First-principles data

Calculations on the cobalt titanium nitride CoTi6N3 (space group P2_1/m) with r2SCAN meta-GGA yield a resistivity times mean free path along worst axis of 48.7 ×10⁻¹⁶ Ω m².

With r2SCAN+rVV10, we obtain for the sodium lanthanum scandium selenide Na3LaSc2Se6 (space group C2/m) a field gradient Vzz (La) of 4.75 ×10²¹ V/m², a field gradient's asymmetry (La) of 0.12, a quadrupole coupling size (La) of 23.7 MHz, a highest NQR line (La) of 5.07 MHz, a field gradient Vzz (Sc) of -0.081 ×10²¹ V/m² and a field gradient's asymmetry (Sc) of 0.08.

With r2SCAN+rVV10, we obtain for the francium rhodium oxide Fr3RhO3 (space group P2_1/m) an electrons per atom (filled shells, Rh 4d) of 7.4, a band centre from the valence band top (filled shells, Rh 4d) of -3.04 eV, an electrons per atom (filled shells, O 2p) of 5.0 and a band centre from the valence band top (filled shells, O 2p) of -3.73 eV.

With r2SCAN meta-GGA, we obtain for Sc2Mg2Ir4B (space group I4/mmm) a nearest neighbours (Ir–B) of 2.06 Å, a nearest neighbours (Mg–B) of 2.26 Å and a nearest neighbours (Sc–Ir) of 2.84 Å.